Computed values

formula & space group & case & theory & result \\
\hline
lithium strontium osmium oxide (LiSr$_3$OsO$_6$) & C2/c & - & r2SCAN & modulus of rigidity (G) 36 GPa; E-modulus 96 GPa \\
AgCuCdGeSe4 & I-4 & - & r2SCAN+rVV10 & density 5.75 g/cm^3; decomposition energy (negative if stable) 13 meV atom⁻¹; atomisation energy per atom 3.31 eV atom⁻¹ \\
Lu2Ni9Al & Cmmm & - & r2SCAN & V/N 13.2 Å^3/atom \\
silver indium sulfide (AgInS$_2$) & R3m & - & r2SCAN & formation energy -0.52 eV atom⁻¹ \\
calcium copper oxide (Ca$_2$CuO$_3$) & Immm & - & r2SCAN+U & magnetic moment 0.00 μB/atom \\
ZnV3O4 & Pm-3m & - & HSE06 & formation energy -2.20 eV atom⁻¹ \\
tantalum nitride (TaN$_2$) & C2/m & - & r2SCAN & calculated minimum direct band gap 1.55 eV \\
hafnium tungsten nitride (Hf$_3$WN$_6$) & Cmc2$_1$ & NSP calculation & r2SCAN & formation energy -1.43 eV atom⁻¹ \\